| Crystal | Space group | Functional | Result |
|---|---|---|---|
| RhPdAgIn | F-43m | DFT-r2SCAN | rhodium 4d occupation number per atom 8.6; mean energy of the filled rhodium 4d states measured from the Fermi level -1.67 eV; palladium 4d occupation number per atom 9.4; mean energy of the filled palladium 4d states measured from the Fermi level -2.79 eV; silver 4d occupation number per atom 9.8; mean energy of the filled silver 4d states measured from the Fermi level -4.55 eV |
| triplite-type Co2(PO4)F | C2/c | r2SCAN+U | fluorine 2p occupation number per atom 5.7; centre of gravity of the occupied F 2p states with respect to the top of the valence band -4.08 eV |
| L12 Ni3Ge | - | DFT-r2SCAN | nickel 3d occupation number per atom 8.9; mean energy of the filled nickel 3d states measured from the Fermi level -2.00 eV; germanium 4s occupation number per atom 1.5; mean energy of the filled germanium 4s states measured from the Fermi level -9.83 eV; germanium 4p occupation number per atom 3.0; mean energy of the filled germanium 4p states measured from the Fermi level -4.99 eV |
| AlRhO3 | P63/mmc | DFT-r2SCAN | aluminum 3p occupation number per atom 0.6; centre of gravity of the occupied Al 3p states with respect to the top of the valence band -6.11 eV; rhodium 4d occupation number per atom 7.3; centre of gravity of the occupied Rh 4d states with respect to the top of the valence band -1.89 eV; oxygen 2p occupation number per atom 5.0; centre of gravity of the occupied O 2p states with respect to the top of the valence band -4.73 eV |
| LaFe2SiB | I4mm | DFT-r2SCAN | silicon 3p occupation number per atom 2.9; mean energy of the filled silicon 3p states measured from the Fermi level -3.02 eV; boron 2p occupation number per atom 2.6; mean energy of the filled boron 2p states measured from the Fermi level -3.10 eV |
| Lu4Zr3O12 | P-1 | DFT-r2SCAN | lutetium 5d occupation number per atom 1.2; centre of gravity of the occupied Lu 5d states with respect to the top of the valence band -2.66 eV; lutetium 4f occupation number per atom 14; centre of gravity of the occupied Lu 4f states with respect to the top of the valence band -1.46 eV; zirconium 4d occupation number per atom 1.7; centre of gravity of the occupied Zr 4d states with respect to the top of the valence band -3.08 eV |
| Ba4AgSb3O12 | Im-3m | DFT-r2SCAN | antimony 5p occupation number per atom 1.1; centre of gravity of the occupied Sb 5p states with respect to the top of the valence band -5.65 eV; oxygen 2p occupation number per atom 5.2; centre of gravity of the occupied O 2p states with respect to the top of the valence band -3.14 eV |
| Sc2MgTiO | P4/mmm | DFT-r2SCAN | scandium 3d occupation number per atom 2.0; mean energy of the filled scandium 3d states measured from the Fermi level -1.57 eV; titanium 3d occupation number per atom 3.0; mean energy of the filled titanium 3d states measured from the Fermi level -1.19 eV; oxygen 2p occupation number per atom 5.0; mean energy of the filled oxygen 2p states measured from the Fermi level -6.91 eV |
| Ba3Y2MoO9 | Immm | DFT-r2SCAN | oxygen 2p occupation number per atom 5.0; centre of gravity of the occupied O 2p states with respect to the top of the valence band -2.23 eV |
| Fe3Co4Zn | P4/mmm | DFT-r2SCAN | iron 3d occupation number per atom 6.7; mean energy of the filled iron 3d states measured from the Fermi level -3.02 eV; cobalt 3d occupation number per atom 7.9; mean energy of the filled cobalt 3d states measured from the Fermi level -2.28 eV; zinc 3d occupation number per atom 9.9; mean energy of the filled zinc 3d states measured from the Fermi level -7.25 eV |
| C15H14Cl2CuN6O2 | P-1 | r2SCAN+rVV10 | nitrogen 2p occupation number per atom 3.0; centre of gravity of the occupied N 2p states with respect to the top of the valence band -5.45 eV; hydrogen 1s occupation number per atom 0.7; centre of gravity of the occupied H 1s states with respect to the top of the valence band -5.84 eV; chlorine 3p occupation number per atom 5.6; centre of gravity of the occupied Cl 3p states with respect to the top of the valence band -1.86 eV |
| C21H17AsO | P21 | r2SCAN+rVV10 | carbon 2p occupation number per atom 2.8; centre of gravity of the occupied C 2p states with respect to the top of the valence band -4.99 eV; hydrogen 1s occupation number per atom 0.7; centre of gravity of the occupied H 1s states with respect to the top of the valence band -6.10 eV; arsenic 4s occupation number per atom 1.5; centre of gravity of the occupied As 4s states with respect to the top of the valence band -9.20 eV |
| TcHICl6 | P1 | r2SCAN+rVV10 | chlorine 3p occupation number per atom 5.3; centre of gravity of the occupied Cl 3p states with respect to the top of the valence band -2.77 eV |
| BiScRuO6 | P-31c | DFT-r2SCAN | ruthenium 4d occupation number per atom 5.5; mean energy of the filled ruthenium 4d states measured from the Fermi level -4.54 eV; oxygen 2p occupation number per atom 4.9; mean energy of the filled oxygen 2p states measured from the Fermi level -3.20 eV |
| Ti2WSn | P4/mmm | DFT-r2SCAN | tin 5p occupation number per atom 3.1; mean energy of the filled tin 5p states measured from the Fermi level -3.58 eV |
| BaAg2HfS4 | I222 | r2SCAN+rVV10 | silver 4d occupation number per atom 9.8; centre of gravity of the occupied Ag 4d states with respect to the top of the valence band -4.41 eV; barium 5p occupation number per atom 6.0; centre of gravity of the occupied Ba 5p states with respect to the top of the valence band -13.56 eV; hafnium 5d occupation number per atom 2.7; sulfur 3p occupation number per atom 4.9 |
| VGa12Al6 | R-3 | DFT-r2SCAN | aluminum 3p occupation number per atom 2.0; mean energy of the filled aluminum 3p states measured from the Fermi level -4.33 eV |
| CaPtIn2 | Cmcm | DFT-r2SCAN | platinum 5d occupation number per atom 9.1; mean energy of the filled platinum 5d states measured from the Fermi level -3.33 eV; indium 5s occupation number per atom 1.2; mean energy of the filled indium 5s states measured from the Fermi level -5.81 eV; indium 5p occupation number per atom 2.4; mean energy of the filled indium 5p states measured from the Fermi level -2.93 eV |
| Ho3Pt2Ga9 | Immm | DFT-r2SCAN | gallium 4p occupation number per atom 2.2; mean energy of the filled gallium 4p states measured from the Fermi level -3.77 eV |
| Ba9In4H | I4/m | DFT-r2SCAN | hydrogen 1s occupation number per atom 1.6; mean energy of the filled hydrogen 1s states measured from the Fermi level -3.97 eV |
| Y4Ag2AuGa | R-3m | DFT-r2SCAN | gallium 4s occupation number per atom 1.2; mean energy of the filled gallium 4s states measured from the Fermi level -6.33 eV; gallium 4p occupation number per atom 2.7; mean energy of the filled gallium 4p states measured from the Fermi level -1.84 eV |
| Dy2Cu(SO4)2(TeO3)2 | P-1 | r2SCAN+U | tellurium 5p occupation number per atom 1.9; centre of gravity of the occupied Te 5p states with respect to the top of the valence band -3.96 eV; sulfur 3p occupation number per atom 1.2; centre of gravity of the occupied S 3p states with respect to the top of the valence band -6.54 eV; oxygen 2p occupation number per atom 4.9; centre of gravity of the occupied O 2p states with respect to the top of the valence band -2.89 eV |
| K2CaSi2O5(CO3) | P6322 | DFT-r2SCAN | potassium 3p occupation number per atom 6.0; centre of gravity of the occupied K 3p states with respect to the top of the valence band -11.97 eV; silicon 3p occupation number per atom 0.9; centre of gravity of the occupied Si 3p states with respect to the top of the valence band -5.58 eV; carbon 2p occupation number per atom 1.4; centre of gravity of the occupied C 2p states with respect to the top of the valence band -5.80 eV |
| Ce3ReN6 | Cmc21 | DFT-r2SCAN | nitrogen 2p occupation number per atom 3.8; mean energy of the filled nitrogen 2p states measured from the Fermi level -3.65 eV |